Computed values

With r2SCAN meta-GGA, we obtain for YZr5O12 (space group P1) an elastic stiffness constant C11 of 384 GPa, an elastic stiffness constant C12 of 108 GPa, an elastic stiffness constant C13 of 128 GPa, an elastic stiffness constant C22 of 293 GPa, an elastic stiffness constant C23 of 147 GPa and an elastic stiffness constant C33 of 360 GPa.
With r2SCAN meta-GGA, we obtain for Y2Pd9Sn (space group P4/mmm) an abs. cross section per particle volume (small sphere in water, 400–700 nm) of 12 μm²/μm³ and an abs. cross section per particle volume (small sphere in water, 700–1350 nm) of 4.7 μm²/μm³.
Calculations on AgCuZrSe3 (space group Cmcm) with HSE06 hybrid DFT yield a calculated minimum vertical gap between the valence and conduction bands of 0.90 eV and a calculated band gap including spin-orbit coupling of 0.83 eV.
With r2SCAN+rVV10, we obtain for C3H5Cl3MnN2 (space group C2/c) a Mn 3d orbital occupancy per atom of 5.2, an occupied Mn 3d band centre relative to the VBM of -2.05 eV, a C 2p orbital occupancy per atom of 2.8, an occupied C 2p band centre relative to the VBM of -6.11 eV, a N 2p orbital occupancy per atom of 3.3 and an occupied N 2p band centre relative to the VBM of -7.81 eV.
Calculations on 2H-LiTaS2 (space group P63/mmc) with r2SCAN meta-GGA yield a conduction-band effective mass of 0.54 mₑ.
With r2SCAN meta-GGA, we obtain for CaNiCuSi (space group R3m) a Ca 3d PDOS at EF (states/eV/Ca atom) of 0.22, a Ni 3d PDOS at EF (states/eV/Ni atom) of 0.45, a Cu 3d PDOS at EF (states/eV/Cu atom) of 0.11 and a Si 3p PDOS at EF (states/eV/Si atom) of 0.45.
Calculations on SrPd2F8 (space group C2/m) with r2SCAN meta-GGA yield a bulk modulus B of 36 GPa.
With r2SCAN meta-GGA, we obtain for LuMoO4Br (space group P-1) a conduction-band effective mass of 2.00 mₑ.
With r2SCAN meta-GGA, we obtain for PtAgAu2 (space group P4/mmm) an average volume of platinum atoms by Bader partitioning of 17.9 Å^3, an average volume of silver atoms by Bader partitioning of 14.5 Å^3 and an average volume of gold atoms by Bader partitioning of 17.4 Å^3.
With r2SCAN+U, we obtain for Na2NpBr6 (space group P42/mnm) a Np-projected spin moment magnitude from a calculation with spin-orbit coupling of 2.84 Bohr magnetons.
With r2SCAN+rVV10 shifted to the HSE06 gap, we obtain for SrAgBiSe3 (space group P21/m) a refractive index n at 39° from [100] (λ = 589 nm) of 3.42, a n(589 nm) at 26° from c of 3.56 and a b-axis refractive index at 589 nm of 3.60.
With r2SCAN meta-GGA, we obtain for CoAlCr4S8 (space group F-43m) a largest on-site spin moment (sphere-integrated) of 2.77 Bohr magnetons.
With r2SCAN+U, we obtain for Ag2MnF6 (space group P42/mnm) a magnetic moment per atom of 0.33 μB/atom.
Calculations on YMg2Sb2 (space group P-3m1) with r2SCAN+rVV10 yield a wavelength of the dip in reflectivity of 720 nm and a dip reflectivity R_dip of 24 %.
Calculations on NbWMoMn (space group F-43m) with r2SCAN meta-GGA yield a Mn 3d orbital occupancy per atom of 5.9 and an occupied Mn 3d band center relative to the Fermi level of -2.01 eV.
Calculations on K2SnCl2F4 (space group I4/mmm) with r2SCAN meta-GGA yield a volume per atom of 23.2 A^3/atom.
With r2SCAN meta-GGA, we obtain for Rh2TiIn (space group I4/mmm) a Rh 4d orbital occupancy per atom of 8.4, an occupied Rh 4d band center relative to the Fermi level of -2.91 eV, a Ti 3d orbital occupancy per atom of 2.7, an occupied Ti 3d band center relative to the Fermi level of -2.57 eV, an In 5s orbital occupancy per atom of 1.1 and an occupied In 5s band center relative to the Fermi level of -6.84 eV.
Calculations on AuS (space group C2/c) with r2SCAN meta-GGA yield an EFG tensor eigenvalue Vzz for S of 5.82 ×10²¹ V/m², a S-site field-gradient asymmetry parameter of 0.37, a S quadrupolar coupling magnitude of 9.77 MHz and a highest ν_NQR(S) of 4.99 MHz.
With r2SCAN meta-GGA, we obtain for La2CoNiC (space group P4/mmm) a log-log slope of magnetic moment versus volume of 3.00 and a B of 88.4 GPa.
With r2SCAN meta-GGA, we obtain for Cu4Au3In (space group Pmma) a L* of 87, a CIELAB a* (+ red, − green) of 3, a CIE b* of 12 and a metric chroma C*ab of 13.
Calculations on ZnNiPt2O6 (space group Cmmm) with r2SCAN+U yield a bulk modulus B of 228 GPa.
Calculations on SrPd4SbAs2 (space group P4/mmm) with r2SCAN meta-GGA yield a worst-axis ρ0λ of 17.2 ×10⁻¹⁶ Ω m².
Calculations on Sr2VS4 (space group Pnn2) with r2SCAN+rVV10 yield a B/G ratio of 2.22, a longitudinal wave speed cL of 4.39 km/s, a sound velocity vT (shear mode) of 2.33 km/s, an average sound velocity of 2.60 km/s, a Debye temperature of 264 K and a minimum lattice thermal conductivity κ_min of 0.58 W m-1 K-1.
Calculations on Ba3CaP2N6 (space group P-3m1) with r2SCAN meta-GGA yield a me* in the ab plane of 0.78 mₑ and an effective electron mass in the c direction of 0.25 mₑ.